{"compound": "Ti-In compound TiIn2", "space_group": "No. 123", "method": "r²SCAN", "remark": "doubtful: it includes the strain energy of another functional's geometry", "formation energy [eV atom⁻¹]": -0.18}
{"compound": "zirconium tungsten aluminum carbide ZrWAlC", "space_group": "No. 187", "method": "revPBE", "formation energy [eV atom⁻¹]": -0.37}
{"compound": "WNb2CN2", "space_group": "No. 187", "method": "SevenNet-l3i5 (machine-learned potential)", "formation energy [eV atom⁻¹]": -0.44}
{"compound": "cadmium lead selenide CdPbSe2", "space_group": "No. 115", "method": "GGA-PBEsol", "formation energy [eV atom⁻¹]": -0.38}